DFT results

According to HSE06 on r2SCAN geometries, an O atom (bonded to 2 In and 1 Zn; 3.97 Å from the defect) at interstitial H (charge -1; as H on metal; nearest metals Zn at 1.6 Å, Ga at 2.0 Å, Zn at 2.2 Å, Zn at 2.8 Å and Ga at 2.9 Å) in a-InGaZnO4 obtained at a quenching rate of 3 K ps⁻¹ (remark: such values missed their lab check; a learned potential made the glass; usually not the lowest form at this charge) has a C_Q(¹⁷O) of 4.51 MHz.